- bare α-Al2O3(0001), Si atom (bonded to 2 H and 2 I, and to O of the surface) of intact adsorbed SiH2I2, coverage 0.73 per nm²: PBEsol ΔSCF on r²SCAN+rVV10 geometries (remark: not checked against measurements; at best metastable, as a reacted form is lower) Si 2p3/2 binding energy shift with respect to Si bound to 2 H and 2 I atoms in gaseous SiH₂I₂ -0.31 eV